Ga3Ir3Ti2HfMg3 (space group No. 44) by HSE -> mean distance from Hf to its 8 nearest neighbours 2.772 Å
In3Ir3Zr2HfMg3 (space group No. 44) by HSE -> mean distance from Hf to its 8 nearest neighbours 2.837 Å
Fe3Ru3Zr2HfSi3 (space group No. 44) by HSE -> mean distance from Hf to its 8 nearest neighbours 2.608 Å
Mg3Hf2ZrIr3In3 (space group Imm2) by HSE -> mean distance from Hf to its 8 nearest neighbours 2.839 Å